First-principles data

clean monoclinic HfO2(001) surface, surface Hf atom (bonded to 6 O; 0.8 Å below the adsorbate-free surface's top heavy atom) beside intact adsorbed AlMe2(OiPr), adsorbed at an areal density of 0.95/nm² by PBEsol ΔSCF on r²SCAN+rVV10 geometries (remark: its lab check passed, but had no case like this; the surface is metastable, as it has a lower form; at best metastable, as a reacted form is lower; a bond of the surface opens; less sure for a transition metal in a compound) -> ΔBE(Hf 4f7/2) vs. the substrate peak -0.01 eV